Simulation summary

formula; symmetry; system; theory; result
C15 ZrCr2; Fd-3m; -; SG4; average DOS within approximately ±0.2 eV of the Fermi level 0.678 states/eV per atom
AgSrSi3; #107; +2.4% biaxial strain in the (110) plane; hybrid DFT (HSE06); "average DOS within approximately ±0.2 eV of the Fermi level 0.189 states/eV per atom; E_strained − E_unstrained 8.254 meV/atom; mean in-plane stress σ_∥ (positive = tensile) 2.720 GPa"
MgCuZn2; I4/mmm; -; SCAN; "average DOS within approximately ±0.2 eV of the Fermi level 0.218 states/eV per atom; Fermi velocity averaged over the Fermi surface 11.27 10⁵ m/s"
NiIr4; #166; -3% biaxial strain in the (0001) plane, other dimensions held; hybrid DFT (HSE06); "average DOS within approximately ±0.2 eV of the Fermi level 0.693 states/eV per atom; E_strained − E_unstrained 75.61 meV/atom; mean in-plane stress σ_∥ (positive = tensile) -33.05 GPa"
CdRuMg2; #44; -; SCAN; "average DOS within approximately ±0.2 eV of the Fermi level 0.507 states/eV per atom; Fermi velocity averaged over the Fermi surface 4.326 10⁵ m/s"
RuNb2Ti2; #166; -; SCAN+rVV10; average DOS within approximately ±0.2 eV of the Fermi level 1.099 states/eV per atom
LaOs2Si2; I4/mmm; -; hybrid DFT (HSE06); average DOS within approximately ±0.2 eV of the Fermi level 0.328 states/eV per atom
WZr3; #223; -; hybrid DFT (HSE06); average DOS within approximately ±0.2 eV of the Fermi level 1.305 states/eV per atom
hexagonal Sb2Te; -; +2% biaxial strain in the (0001) plane; DFT-LDA; average DOS within approximately ±0.2 eV of the Fermi level 0.055 states/eV per atom
Zn4Au; #71; on the lattice of AuAg4; hybrid DFT (HSE06); average DOS within approximately ±0.2 eV of the Fermi level 0.301 states/eV per atom
VZr2Ti; #216; on the lattice of TiNb2V; AM05; "average DOS within approximately ±0.2 eV of the Fermi level 1.696 states/eV per atom; Fermi velocity averaged over the Fermi surface 3.399 10⁵ m/s"
NiTa2Si2; #71; -; DFT (r2SCAN); average DOS within approximately ±0.2 eV of the Fermi level 0.220 states/eV per atom
SnCdS2; #123; -; DFT-LDA; "average DOS within approximately ±0.2 eV of the Fermi level 0.192 states/eV per atom; Fermi velocity averaged over the Fermi surface 6.708 10⁵ m/s"
Ir3Si2Al; #123; -; r2SCAN+SOC; average DOS within approximately ±0.2 eV of the Fermi level 0.237 states/eV per atom
Ta3MgC; #221; -; DFT (r2SCAN); "average DOS within approximately ±0.2 eV of the Fermi level 0.977 states/eV per atom; intraband plasma frequency ω_p (isotropic average) 3.469 eV; product of resistivity and electron mean free path, averaged over directions 11.29 10⁻¹⁶ Ω m²"
NiRuMo2; #25; -; OFR2; "average DOS within approximately ±0.2 eV of the Fermi level 1.004 states/eV per atom; Fermi velocity averaged over the Fermi surface 3.491 10⁵ m/s"